First-principles data

Q: What does r2SCAN+rVV10 give for a Co-on-Al substitution in ordered AlSb₀.₇₅As₀.₂₅ (#215) (ordered alloy)?
A: The closest cobalt–arsenic distance, charge state 0 is 2.38 Å, the off-centre displacement of the Co atom at charge 0 is 0.08 Å, the closest cobalt–arsenic distance, charge state -1 is 2.40 Å and the off-centre displacement of the Co atom at charge -1 is 0.04 Å.